Relaxed structures from a DFT study of these cases:
- an O vacancy with added 2 H near the interface of amorphous La2O3 on amorphous SiO2
- an O vacancy near the interface of amorphous La2O3 on amorphous SiO2

They can include metastable forms and reference structures, such as a clean host or a free molecule. Learned potentials proposed many of the starting structures, and made any amorphous part.

A periodic cell (H2La36O123Si35), relaxed in HSE06:
196
Lattice="11 0 0 0 11 0 0 0 26.0342" pbc="T T T"
Si 1.31 3.874 0.099
La 4.89 10.424 0.065
O 5.657 8.088 0.259
O 0.949 8.173 0.31
La 1.289 0.839 0.467
O 7.372 10.788 0.572
O 9.932 0.396 0.837
La 8.673 2.996 0.784
O 0.071 3.221 0.905
O 2.682 3.361 0.871
La 10.285 6.488 0.939
O 3.01 10.482 1.072
La 2.758 6.98 1.396
O 6.069 3.297 1.571
O 8.764 4.988 2.197
O 5.378 10.572 2.438
La 7.222 9.011 2.515
O 0.829 6.128 2.617
O 9.508 8.375 2.623
O 8.568 2.03 2.84
La 6.471 5.315 2.84
O 1.21 0.816 2.917
O 4.104 5.729 2.925
La 10.015 0.026 3.301
La 2.762 3.806 3.349
La 6.308 1.553 3.447
O 2.686 8.287 3.359
La 3.134 10.621 3.436
O 3.992 2.091 3.987
O 6.394 7.489 4.042
La 9.7 3.921 4.167
La 0.209 7.621 4.278
O 7.857 10.302 4.388
O 6.963 4.007 4.564
O 1.032 3.602 4.865
La 3.999 7.194 4.933
O 10.074 1.685 5.031
O 0.281 9.857 5.094
O 3.623 4.94 5.603
O 10.049 5.759 5.619
La 1.158 1.425 5.794
O 6.177 1.4 5.806
O 3.131 10.462 5.891
O 1.829 7.35 6.07
La 7.38 8.55 6.116
La 5.393 3.587 6.268
La 8.377 1.055 6.424
La 1.495 5.071 6.742
O 5.237 8.179 6.854
La 1.509 9.433 7.139
La 4.89 10.73 7.544
O 1.514 2.754 7.637
O 8.657 3.104 7.612
O 7.365 10.345 7.616
O 10.555 0.396 7.751
La 8.837 5.635 7.761
O 8.844 7.944 7.816
O 6.327 5.056 7.961
O 5.099 2.139 8.307
O 10.941 5.142 8.57
O 2.813 10.886 8.615
O 2.968 5.188 8.918
La 4.742 6.814 8.929
H 2.398 7.933 8.94
La 10.559 2.652 9.036
La 9.311 9.913 9.137
La 7.011 3.085 9.329
La 3.093 2.574 9.379
O 4.928 9.083 9.793
O 8.828 1.42 10.051
O 8.475 4.734 10.146
La 1.25 5.817 10.324
O 0.141 9.055 10.47
O 1.112 3.522 10.68
La 2.702 9.892 10.702
O 2.622 1.162 11.156
O 5.945 6.577 11.151
H 3.166 7.231 11.174
O 8.393 9.838 11.343
O 4.114 3.746 11.54
O 6.464 2.337 11.57
La 6.27 8.87 11.611
La 8.473 1.14 12.216
La 8.026 5.405 12.16
Si 5.332 3.111 12.408
O 4.818 10.51 12.426
La 1.939 2.616 12.635
O 10.644 6.323 12.588
La 10.279 8.832 12.551
La 4.338 6.008 12.834
O 10.973 1.427 12.972
O 1.575 9.626 13.037
O 1.946 5.147 13.052
O 8.807 3.381 13.211
O 5.984 4.385 13.171
O 8.168 7.649 13.312
O 4.576 2.059 13.428
Si 4.707 0.445 13.706
Si 0.573 5.665 13.74
O 5.681 7.668 13.881
O 9.471 10.675 13.985
Si 10.58 0.759 14.4
O 3.323 0.156 14.498
O 10.811 4.448 14.529
Si 2.045 10.148 14.471
O 6.078 0.312 14.608
Si 7.14 7.763 14.565
Si 9.481 3.489 14.661
O 0.957 6.783 14.899
O 0.852 0.052 15.154
O 9.957 2.041 15.246
O 3.532 6.307 15.407
O 2.5 8.854 15.357
O 7.332 9.14 15.406
O 7.47 6.586 15.647
O 8.362 4.132 15.669
Si 2.23 7.321 15.729
Si 6.7 10.53 15.89
O 5.699 4.777 16.169
Si 7.302 5.152 16.347
Si 4.275 5.399 16.595
O 7.817 0.428 16.651
O 5.479 10.272 16.918
O 3.177 4.266 16.963
O 2.1 7.282 17.344
O 0.993 2.885 17.723
O 4.505 6.407 17.835
O 7.65 5.175 17.944
Si 8.295 1.165 18.002
O 9.904 1.342 18.103
O 7.591 2.612 18.169
Si 2.406 3.52 18.176
Si 3.349 7.415 18.384
Si 5.189 9.878 18.446
O 3.918 8.9 18.485
O 3.405 2.349 18.645
Si 10.774 2.55 18.744
O 9.793 3.835 18.901
Si 8.174 3.954 18.878
O 6.515 9.155 19.075
O 4.82 0.207 19.291
O 7.85 0.35 19.31
O 1.985 4.54 19.369
Si 3.76 1.292 19.81
O 2.892 6.934 19.827
Si 7.604 9.932 20
O 0.383 2.172 20.205
O 9.05 9.233 20.229
O 2.426 0.528 20.303
O 7.665 4.07 20.407
Si 2.514 5.535 20.525
O 4.394 2.165 21.019
Si 1.099 1.019 21.102
O 3.836 4.817 21.097
O 0.329 8.229 21.191
O 0.033 10.823 21.195
Si 10.252 9.424 21.321
O 6.848 10.177 21.397
O 1.48 5.948 21.708
Si 4.396 3.533 21.875
Si 7.463 3.825 21.988
Si 1.336 7.497 22.231
O 2.857 8.104 22.218
O 5.884 3.871 22.343
O 1.624 1.574 22.531
O 8.006 2.374 22.5
O 8.149 5.002 22.833
O 9.536 9.399 22.755
Si 6.3 10.106 22.879
O 4.748 9.699 23.051
O 3.509 3.335 23.215
Si 3.864 8.386 23.429
O 6.368 0.556 23.585
O 0.83 7.771 23.735
O 7.156 9.037 23.729
Si 2.448 2.204 23.787
O 4.89 7.207 23.801
Si 7.537 1.662 23.893
Si 8.733 8.705 23.941
O 8.966 7.132 24.023
Si 8.285 5.68 24.295
O 8.774 0.869 24.595
O 1.35 2.995 24.699
O 0.937 10.332 24.749
O 3.351 1.342 24.806
O 3.035 8.7 24.797
O 6.95 2.71 24.937
Si 1.333 8.822 24.934
O 6.832 5.959 24.994
Si 5.483 6.827 25.291
O 9.178 4.919 25.352
O 9.163 9.311 25.37
La 4.83 3.492 25.755
Si 8.807 10.824 25.889
O 1.287 5.45 25.982
O 4.486 5.768 25.981

A periodic cell (H2La36O123Si35, charge -1, net moment 1 μB), relaxed in HSE06:
196
Lattice="11 0 0 0 11 0 0 0 26.0342" pbc="T T T"
Si 1.317 3.872 0.099
La 4.863 10.431 0.088
O 5.661 8.094 0.25
O 0.951 8.17 0.323
La 1.276 0.846 0.48
O 7.357 10.797 0.561
O 9.922 0.386 0.839
La 8.672 3.005 0.81
O 0.069 3.209 0.878
O 2.678 3.341 0.875
La 10.283 6.486 0.992
O 2.986 10.482 1.083
La 2.76 6.969 1.428
O 6.088 3.283 1.558
O 8.767 4.963 2.23
O 5.358 10.564 2.431
La 7.202 8.994 2.479
O 9.474 8.306 2.606
O 0.834 6.147 2.652
O 8.57 2.02 2.844
La 6.452 5.308 2.836
O 1.21 0.842 2.899
O 4.082 5.677 2.931
La 10.019 0.017 3.314
La 2.724 3.763 3.386
O 2.755 8.285 3.35
La 6.324 1.517 3.464
La 3.101 10.612 3.47
O 4.018 2.092 4.013
O 6.37 7.479 4.002
La 9.62 3.878 4.264
La 0.135 7.579 4.339
O 7.838 10.287 4.34
O 6.955 4.021 4.556
O 0.999 3.551 4.908
La 3.977 7.165 4.949
O 0.312 9.835 5.014
O 10.044 1.627 5.051
O 3.595 4.897 5.611
O 10.059 5.713 5.654
O 6.247 1.42 5.792
La 1.116 1.388 5.883
O 3.105 10.432 5.913
O 1.803 7.319 6.059
La 7.363 8.572 6.06
La 5.386 3.557 6.253
La 8.401 1.022 6.51
La 1.463 5.049 6.756
O 5.219 8.13 6.847
La 1.444 9.402 7.161
O 8.673 3.138 7.536
O 9.046 8.02 7.495
O 7.322 10.293 7.645
La 4.845 10.643 7.612
O 10.571 0.278 7.678
O 1.437 2.754 7.7
La 8.838 5.714 7.838
O 6.326 5.044 7.988
O 5.04 2.104 8.272
O 10.936 5.185 8.593
O 2.752 10.845 8.617
O 2.952 5.172 8.927
La 4.731 6.784 8.927
H 2.368 7.9 8.938
La 10.496 2.759 9.116
La 9.304 9.817 9.125
La 6.99 3.035 9.27
La 3.07 2.599 9.389
O 4.914 9.09 9.745
O 8.786 1.394 9.951
O 8.579 4.503 10.121
La 1.235 5.859 10.352
O 0.206 9.155 10.438
O 1.1 3.56 10.718
La 2.655 9.888 10.71
O 5.888 6.543 11.133
O 2.625 1.173 11.161
H 3.142 7.243 11.197
O 8.391 9.946 11.366
O 6.457 2.342 11.526
O 4.109 3.749 11.538
La 6.32 8.844 11.539
La 8.069 5.46 12.029
La 8.486 1.175 12.161
Si 5.347 3.122 12.386
O 4.884 10.508 12.405
La 10.23 8.818 12.494
O 10.696 6.325 12.615
La 1.961 2.624 12.652
La 4.357 6.009 12.835
O 10.973 1.455 12.944
O 1.552 9.601 13.039
O 6.005 4.391 13.146
O 1.98 5.136 13.118
O 8.828 3.445 13.182
O 8.181 7.65 13.333
O 4.601 2.06 13.41
Si 4.728 0.443 13.675
Si 0.601 5.667 13.779
O 5.688 7.687 13.867
O 9.472 10.688 13.957
O 3.324 0.154 14.439
Si 10.572 0.777 14.365
Si 2.034 10.158 14.451
O 6.068 0.328 14.627
Si 9.478 3.517 14.639
O 10.822 4.46 14.568
Si 7.139 7.771 14.563
O 0.972 6.784 14.945
O 0.859 0.095 15.125
O 9.936 2.054 15.214
O 3.554 6.351 15.435
O 2.488 8.888 15.379
O 7.331 9.147 15.413
O 8.357 4.141 15.666
O 7.449 6.606 15.669
Si 2.241 7.351 15.749
Si 6.697 10.535 15.888
O 5.697 4.782 16.182
Si 7.303 5.162 16.342
Si 4.283 5.422 16.607
O 7.814 0.427 16.661
O 5.479 10.269 16.924
O 3.176 4.292 16.969
O 2.115 7.312 17.367
O 1.008 2.888 17.724
O 7.656 5.18 17.944
O 4.515 6.411 17.865
Si 8.304 1.171 17.998
O 9.914 1.35 18.092
O 7.6 2.618 18.17
Si 2.414 3.536 18.177
Si 3.361 7.425 18.407
O 3.936 8.907 18.525
Si 5.202 9.887 18.454
O 3.422 2.372 18.647
Si 10.783 2.554 18.738
O 9.805 3.841 18.894
Si 8.185 3.962 18.872
O 6.532 9.171 19.082
O 4.836 0.224 19.289
O 7.873 0.365 19.318
O 1.984 4.547 19.376
Si 3.775 1.308 19.806
O 2.893 6.939 19.846
Si 7.616 9.951 20.008
O 0.385 2.173 20.202
O 9.057 9.243 20.24
O 2.439 0.544 20.293
O 7.687 4.074 20.407
Si 2.514 5.538 20.535
O 4.411 2.173 21.019
Si 1.112 1.026 21.098
O 3.834 4.819 21.104
O 0.323 8.224 21.206
O 0.057 10.821 21.192
Si 10.26 9.432 21.333
O 6.855 10.204 21.399
O 1.478 5.947 21.719
Si 4.41 3.539 21.878
Si 7.479 3.825 21.988
Si 1.333 7.496 22.246
O 2.85 8.109 22.223
O 5.898 3.892 22.33
O 1.638 1.582 22.524
O 8.004 2.366 22.493
O 8.176 4.989 22.838
O 9.543 9.427 22.764
Si 6.297 10.115 22.879
O 4.746 9.699 23.033
O 3.532 3.329 23.219
Si 3.859 8.395 23.433
O 6.36 0.563 23.589
O 0.831 7.766 23.75
O 7.155 9.038 23.713
Si 2.459 2.206 23.789
O 4.876 7.209 23.803
Si 7.535 1.665 23.896
Si 8.731 8.712 23.937
O 8.971 7.14 23.982
Si 8.297 5.691 24.294
O 8.77 0.864 24.589
O 1.366 3.014 24.684
O 3.351 1.334 24.805
O 3.034 8.718 24.798
O 0.924 10.328 24.752
O 6.954 2.724 24.928
Si 1.33 8.823 24.95
O 6.839 5.981 24.971
Si 5.485 6.831 25.288
O 9.178 4.946 25.369
O 9.144 9.307 25.373
La 4.83 3.484 25.78
Si 8.796 10.826 25.889
O 1.298 5.449 26.005
O 4.506 5.765 25.989

A periodic cell (H2La36O123Si35, charge +3, net moment 1 μB), relaxed in HSE06:
196
Lattice="11 0 0 0 11 0 0 0 26.0342" pbc="T T T"
La 4.817 10.549 0.067
O 4.711 5.869 0.305
O 5.778 8.239 0.284
La 1.306 0.95 0.392
O 0.905 8.194 0.388
O 7.39 10.991 0.645
La 8.69 3.088 0.747
O 9.948 0.532 0.85
O 2.709 3.449 0.769
O 0.108 3.412 0.894
La 10.272 6.465 0.9
O 2.935 10.547 1.129
La 2.744 7.052 1.392
O 5.935 3.261 1.546
O 8.647 5.004 2.235
La 7.294 9.073 2.284
O 5.313 10.672 2.442
O 0.871 6.117 2.59
O 9.494 8.233 2.578
La 6.183 5.344 2.701
O 1.324 1.235 2.941
O 8.569 2.178 2.882
La 2.278 3.927 3.152
O 3.871 5.655 3.229
La 10.114 0.298 3.275
La 6.406 1.567 3.33
O 2.572 8.35 3.324
La 3.034 10.616 3.454
O 6.292 7.591 3.814
La 0.278 7.745 4.12
O 8.061 10.325 4.238
La 9.256 4.084 4.303
O 6.765 4.046 4.475
O 3.417 2.58 4.711
O 0.61 10.112 4.859
O 10.082 1.863 5.028
O 0.792 4.115 5.025
La 4.018 7.406 5.055
O 6.335 1.406 5.637
La 1.277 1.877 5.639
La 7.654 8.263 5.64
O 9.171 6.451 5.743
O 3.503 9.916 5.843
O 1.624 7.474 6.105
La 5.205 3.447 6.176
La 8.451 0.908 6.368
O 3.952 5.537 6.594
O 5.627 8.043 6.742
La 1.67 5.293 6.979
La 1.51 9.66 6.971
O 7.747 9.989 7.474
O 8.776 3.047 7.571
La 5.078 10.351 7.583
O 1.743 2.889 7.665
O 10.715 0.344 7.757
La 8.727 5.526 7.943
O 6.438 4.745 8.047
O 5.196 1.86 8.261
H 7.539 8.421 8.382
O 10.938 5.131 8.583
La 5.172 6.628 8.636
O 2.906 10.766 8.582
O 7.87 7.643 8.872
La 10.636 2.565 8.952
O 2.731 6.259 9.235
La 7.072 2.838 9.289
La 9.445 9.974 9.302
La 3.171 2.098 9.36
O 4.955 8.931 9.583
O 8.945 1.254 10.017
H 2.932 6.788 10.048
O 8.593 4.536 10.23
O 0.229 8.91 10.461
La 0.805 5.588 10.649
O 1.136 3.375 10.659
La 2.638 9.734 10.798
O 2.515 0.907 11.169
O 5.868 6.433 11.161
O 4.097 3.502 11.348
O 8.47 9.815 11.41
O 6.526 2.249 11.543
La 6.328 8.702 11.481
La 7.914 5.27 12.2
La 8.533 1.098 12.285
Si 5.301 2.974 12.302
O 4.848 10.345 12.345
La 1.982 2.48 12.665
O 10.557 6.191 12.701
La 10.234 8.737 12.67
La 4.289 5.95 12.858
O 10.986 1.413 13.038
O 5.853 4.266 13.109
O 1.832 4.986 13.092
O 1.509 9.562 13.054
O 4.561 1.897 13.296
O 8.793 3.318 13.264
O 8.117 7.582 13.257
Si 4.731 0.291 13.63
O 5.649 7.593 13.813
Si 0.512 5.551 13.868
O 9.519 10.604 14.004
O 3.33 0.051 14.405
Si 10.597 0.711 14.462
Si 7.096 7.697 14.533
Si 2.034 10.081 14.481
O 6.079 0.209 14.56
Si 9.422 3.411 14.744
O 10.744 4.379 14.683
O 0.929 6.729 14.93
O 0.887 0.024 15.185
O 9.899 1.95 15.291
O 3.5 6.271 15.412
O 2.479 8.794 15.356
O 7.309 9.066 15.375
O 7.433 6.489 15.571
O 8.263 4.027 15.701
Si 2.205 7.273 15.765
Si 6.678 10.458 15.888
O 5.636 4.74 16.174
Si 7.237 5.096 16.357
Si 4.225 5.371 16.628
O 7.769 0.375 16.664
O 5.45 10.188 16.896
O 3.106 4.264 16.983
O 2.068 7.256 17.371
O 0.944 2.881 17.735
O 7.598 5.15 17.942
O 4.465 6.389 17.858
Si 8.25 1.129 18.018
O 9.858 1.322 18.099
O 7.539 2.576 18.196
Si 2.345 3.524 18.208
Si 3.317 7.404 18.417
Si 5.159 9.856 18.446
O 3.88 8.891 18.506
O 3.365 2.372 18.676
Si 10.724 2.529 18.749
O 9.739 3.808 18.917
Si 8.123 3.932 18.882
O 6.478 9.139 19.101
O 4.804 0.218 19.247
O 7.836 0.313 19.336
O 1.925 4.548 19.401
Si 3.753 1.293 19.805
O 2.852 6.943 19.867
Si 7.556 9.911 20.041
O 0.354 2.15 20.202
O 2.429 0.521 20.317
O 8.989 9.205 20.337
O 7.608 4.098 20.409
Si 2.478 5.536 20.55
O 4.41 2.155 21.023
Si 1.083 1.002 21.083
O 3.816 4.813 21.087
O 0.025 10.805 21.199
O 0.308 8.219 21.272
Si 10.233 9.421 21.374
O 6.757 10.181 21.423
O 1.486 5.949 21.777
Si 4.396 3.536 21.85
Si 7.437 3.883 21.988
Si 1.33 7.495 22.296
O 2.859 8.101 22.325
O 5.862 3.904 22.386
O 1.603 1.564 22.524
O 7.994 2.439 22.513
O 8.118 5.084 22.826
O 9.572 9.451 22.846
Si 6.288 10.105 22.926
O 3.512 3.338 23.209
O 4.75 9.687 23.226
O 6.395 0.56 23.638
Si 3.84 8.376 23.552
Si 2.43 2.22 23.741
O 7.163 9.019 23.739
O 0.823 7.782 23.81
Si 7.534 1.713 23.889
O 4.811 7.162 23.988
Si 8.74 8.757 24.004
O 9.008 7.186 24.155
Si 8.299 5.728 24.29
O 8.798 0.97 24.609
O 1.325 3.032 24.65
O 3.306 1.361 24.806
O 0.899 10.348 24.828
O 6.946 2.756 24.95
O 3.006 8.721 24.922
O 6.865 6.002 25.042
Si 1.298 8.836 24.999
O 9.191 4.918 25.323
Si 5.567 6.908 25.419
O 9.086 9.407 25.451
La 4.845 3.587 25.628
O 1.369 5.55 25.897
Si 8.809 10.954 25.905
Si 1.337 3.972 26.028

A periodic cell (H2La36O123Si35, charge -1, net moment 1 μB), relaxed in HSE06:
196
Lattice="11 0 0 0 11 0 0 0 26.0342" pbc="T T T"
Si 1.327 3.906 0.022
O 4.6 5.697 0.054
La 4.846 10.477 0.145
O 0.953 8.157 0.336
O 5.741 8.031 0.351
La 1.363 0.889 0.48
O 7.447 10.789 0.654
O 10.002 0.412 0.818
La 8.689 3.033 0.78
O 0.083 3.296 0.849
O 2.669 3.358 0.809
La 10.328 6.431 0.922
O 2.934 10.36 1.127
La 2.814 6.989 1.367
O 6.265 3.375 1.542
O 8.802 4.972 2.22
La 7.243 8.954 2.43
O 5.354 10.445 2.534
O 0.931 6.084 2.584
O 9.521 8.215 2.551
O 8.579 2.018 2.846
La 6.458 5.341 2.774
O 1.333 1.004 2.966
O 4.074 5.683 2.961
La 10.048 0.072 3.272
La 6.287 1.528 3.267
La 2.652 3.815 3.259
O 2.681 8.236 3.384
La 3.068 10.523 3.469
O 6.365 7.5 4.02
O 4.166 2.416 4.115
La 0.202 7.575 4.182
La 9.538 3.891 4.256
O 7.988 10.214 4.348
O 7.009 4.132 4.572
O 0.429 9.857 4.812
O 0.988 3.647 4.855
La 3.986 7.112 4.948
O 10.098 1.629 5.039
O 10.065 5.738 5.648
O 6.317 1.379 5.663
La 1.222 1.522 5.74
O 3.557 4.97 5.729
O 3.012 10.746 5.942
La 7.346 8.579 5.991
La 5.31 3.433 6.054
O 1.775 7.366 6.091
La 8.419 0.969 6.435
La 1.369 5.133 6.703
O 5.185 8.19 6.834
La 1.281 9.46 7.018
O 8.692 3.114 7.49
O 8.926 7.957 7.524
La 4.798 10.584 7.619
O 10.517 0.026 7.664
O 1.445 2.794 7.711
O 7.307 10.292 7.655
La 8.771 5.662 7.76
O 6.289 5.034 8.07
O 4.941 2.074 8.22
O 10.873 5.258 8.585
O 2.752 10.099 8.621
La 4.848 6.764 8.902
O 2.856 5.502 8.969
La 10.492 2.836 9.137
La 9.225 9.692 9.092
La 6.982 2.961 9.167
La 3.113 2.998 9.336
O 5.041 9.047 9.796
O 8.819 1.414 9.941
O 8.572 4.448 10.067
La 1.024 6.081 10.376
O 0.269 8.634 10.419
H 8.524 7.425 10.538
O 1.08 3.701 10.706
La 2.784 9.95 10.817
O 2.612 1.277 10.889
O 5.865 6.514 11.138
H 3.068 7.344 11.194
O 8.441 9.971 11.371
O 6.463 2.409 11.474
O 4.108 3.805 11.525
La 6.399 8.8 11.572
La 8.012 5.435 11.961
La 8.499 1.204 12.131
Si 5.349 3.151 12.36
O 4.865 10.502 12.386
La 1.954 2.65 12.541
La 10.198 8.762 12.486
O 10.699 6.298 12.62
La 4.314 6.024 12.829
O 10.999 1.483 12.928
O 1.507 9.668 13.017
O 8.819 3.463 13.163
O 5.975 4.404 13.16
O 1.973 5.103 13.187
O 4.593 2.052 13.336
O 8.187 7.609 13.359
Si 4.719 0.447 13.657
Si 0.586 5.653 13.811
O 5.688 7.673 13.857
O 9.487 10.701 13.913
Si 10.568 0.798 14.344
O 3.299 0.179 14.398
Si 2.002 10.191 14.441
O 6.038 0.328 14.624
Si 9.439 3.53 14.633
O 10.774 4.484 14.61
Si 7.131 7.751 14.576
O 0.948 6.808 14.944
O 0.843 0.124 15.132
O 9.899 2.059 15.184
O 2.463 8.91 15.344
O 3.533 6.383 15.429
O 7.323 9.153 15.381
O 8.3 4.131 15.65
O 7.42 6.614 15.708
Si 2.22 7.378 15.746
Si 6.673 10.523 15.883
O 5.657 4.79 16.171
Si 7.263 5.155 16.347
Si 4.252 5.444 16.602
O 7.782 0.414 16.661
O 5.456 10.227 16.909
O 3.138 4.327 16.965
O 2.099 7.354 17.363
O 0.991 2.905 17.697
O 7.613 5.156 17.945
O 4.494 6.433 17.858
Si 8.291 1.153 17.996
O 9.9 1.349 18.046
O 7.575 2.592 18.173
Si 2.393 3.546 18.17
Si 3.339 7.438 18.416
Si 5.194 9.884 18.455
O 3.412 2.378 18.609
O 3.92 8.917 18.555
Si 10.763 2.554 18.7
O 9.78 3.836 18.857
Si 8.16 3.941 18.866
O 6.526 9.171 19.081
O 4.84 0.243 19.256
O 7.901 0.338 19.323
O 1.973 4.535 19.39
Si 3.768 1.318 19.773
O 2.866 6.931 19.844
Si 7.616 9.931 20.021
O 2.43 0.548 20.247
O 0.364 2.167 20.158
O 9.048 9.204 20.257
O 7.681 4.053 20.401
Si 2.502 5.531 20.549
O 4.4 2.181 20.984
Si 1.096 1.022 21.05
O 3.828 4.821 21.116
O 0.046 10.814 21.139
O 0.352 8.229 21.218
Si 10.268 9.42 21.331
O 6.846 10.188 21.406
O 1.467 5.94 21.733
Si 4.409 3.529 21.873
Si 7.483 3.804 21.984
O 5.902 3.863 22.319
Si 1.348 7.49 22.271
O 2.886 8.052 22.267
O 1.609 1.588 22.472
O 8.024 2.344 22.475
O 8.179 4.984 22.812
O 9.569 9.446 22.771
Si 6.306 10.101 22.898
O 4.764 9.664 23.065
O 3.536 3.289 23.209
Si 3.882 8.361 23.489
O 6.37 0.559 23.591
Si 2.427 2.188 23.748
O 7.185 9.039 23.727
O 0.828 7.791 23.761
Si 7.564 1.647 23.885
O 9.006 7.14 23.946
O 4.893 7.188 23.903
Si 8.762 8.714 23.94
Si 8.331 5.69 24.262
O 8.781 0.831 24.59
O 1.338 3.015 24.632
O 3.271 1.272 24.758
O 3.03 8.702 24.83
O 0.931 10.341 24.79
O 7.02 2.736 24.901
O 6.907 5.988 24.982
Si 1.333 8.834 24.973
O 9.238 4.931 25.309
Si 5.543 6.782 25.369
O 9.175 9.297 25.384
La 4.871 3.32 25.796
O 1.356 5.482 25.903
Si 8.852 10.821 25.908
